Q: What does DFT-PBEsol give for Sc-site Zr (Zr_Sc) (15-fold site) in Sc5Si3 (No. 193) (on 1 of 20 sublattice sites)?
A: The a-axis lattice constant is 7.834 Å, the unit-cell parameter c is 5.731 Å, the mean distance between the dopant and its 15 nearest neighbours is 3.202 Å and the atomic volume change ΔΩ/Ω0 is -0.277 %.